Ca3Zn4Sn2 (C2/m) by r2SCAN -> Drude plasma energy ħΩ_p 3.45 eV, rms Fermi velocity ⟨v_F²⟩^(1/2) 5.85 ×10⁵ m/s, electrical resistivity times electron MFP 26.4 ×10⁻¹⁶ Ω m², plasma frequency along the direction where it is lowest 2.66 eV, largest intraband plasma frequency 4.02 eV, resistivity–mean free path product along the best axis 19.9 ×10⁻¹⁶ Ω m²
Y<sub>2</sub>MnNi<sub>2</sub> (Immm) by r2SCAN -> average QTAIM charge of Y 1.49 e, average QTAIM charge of Mn -0.22 e, average QTAIM charge of Ni -1.38 e
Ti2CoPt (P4/mmm) by r2SCAN -> E<sub>form</sub> -0.63 eV/atom
AgBi<sub>2</sub>InS<sub>5</sub> (Cmc2<sub>1</sub>) by r2SCAN -> effective mass of electrons 0.50 m_0
Y<sub>6</sub>SiAs<sub>2</sub>Se<sub>3</sub> (C2/m) by r2SCAN -> Si-site V<sub>zz</sub> 0.22 ×10²¹ V/m², asymmetry parameter η of the Si EFG tensor 0.16, As-site V<sub>zz</sub> 1.26 ×10²¹ V/m², asymmetry parameter η of the As EFG tensor 0.24, magnitude of e²qQ/h at the As site 9.50 MHz, highest nuclear quadrupole resonance frequency of arsenic 4.80 MHz
ScPd<sub>6</sub>Pt (P4/mmm) by r2SCAN -> PDOS(E<sub>F</sub>) of scandium 3d orbitals per eV per atom of Sc 0.19, PDOS(E<sub>F</sub>) of palladium 4d orbitals per eV per atom of Pd 0.97, PDOS(E<sub>F</sub>) of platinum 5d orbitals per eV per atom of Pt 1.36
Zr<sub>4</sub>Au<sub>3</sub> (I4/mmm) by r2SCAN -> ε<sub>2</sub>^inter(3 eV) 14, ε<sub>2</sub>^inter(5 eV) 8.6
ZnCo<sub>3</sub>Fe<sub>8</sub>O<sub>16</sub> (P-4m2) by r2SCAN+U shifted to the HSE06 gap -> calculated onset–gap separation (E<sub>onset</sub> − E<sub>gap</sub>) 1.13 eV, lowest photon energy with direct absorption coefficient α<sub>dir</sub> ≥ 10 μm⁻¹ 3.35 eV, linear absorption coefficient (direct transitions, 589 nm) 0.00 per μm, ideal solar cell efficiency for a 0.5 μm thick absorber with direct absorption only 4.8 %